Computed values

compound  case  theory  remark  result
Zr at the Σ5 (210)[001] symmetric tilt grain boundary in fcc Cu  substituting for Cu 1.7 Å from the boundary plane, one solute atom per 0.86 nm²  DFT-r2SCAN  this method missed its lab check  segregation energy from a substitutional site in bulk Cu (negative if bound) -1.11 eV
tin at the coincidence-lattice interface of copper (111) with the nitrogen-terminated (111) face of TiN  substitutional at the most loosely packed Cu site, 0.66 nm² per solute, 4:3 supercell matching, rotation 30°, in-plane strain in TiN of -2.4% and -2.4%  DFT-r2SCAN  not checked against measurements; an idealized interface, with no sites tried inside the TiN  segregation energy from a substitutional site in bulk Cu (negative if bound) 0.07 eV
interfacial F in the Cu(111)/Ta-TaN(0001) coincidence interface (Ta-terminated TaN, WC structure type)  interfacial solute density of one atom per 0.66 nm², 4:3 surface cells in coincidence at 30°, TaN side strained by -0.6% and -0.6%  DFT-PBEsol  not checked against measurements; an idealized interface, with no sites tried inside the TaN; the two sides sheared, so it depends on the coverage  segregation energy from a substitutional site in bulk Cu (negative if bound) (most stable site) -0.79 eV